Computed values

Formula  Symmetry  Theory  Result
Ag2AuNpO6  C2/m  r2SCAN  electron mass (along b) 1.3 m_e; electron mass (along c) 1.5 m_e; electron mass (normal to the bc plane) 34 m_e
GdAt2Br  C2/m  r2SCAN+rVV10  nearest neighbours (Gd–Br) 2.84 Å; nearest neighbours (Gd–At) 3.14 Å
Ta4Zn3  P6/mmm  r2SCAN  bulk modulus 188 GPa
K2NaAgSe2  Ibam  r2SCAN+rVV10  distance to the next valence band 0.02 eV
CaNi4In6  I-42m  r2SCAN  nearest neighbours (Ni–Ni) 2.51 Å; nearest neighbours (Ni–In) 2.56 Å; nearest neighbours (Ca–In) 3.24 Å
MgCr4S8  R3m  r2SCAN  magnetisation 0.49 T; spin polarisation at Fermi level 98 %
Ta3Te4Se2  C2/m  r2SCAN+rVV10  elastic constant (C11) 41.5 GPa; elastic constant (C12) 24.1 GPa; elastic constant (C13) 22.3 GPa; elastic constant (C22) 98.5 GPa; elastic constant (C23) 23.4 GPa; elastic constant (C33) 114 GPa
V6WAl  Pm-3  r2SCAN  unscreened plasma energy of free electrons 2.68 eV; lowest plasmon 21.62 eV; plasmonic quality −ε1/ε2 at 633 nm 0.29; sunlight absorbed by an opaque piece 34 %; daylight through a 10 nm film 18 %; mean interband ε2 from 800 to 2500 nm 77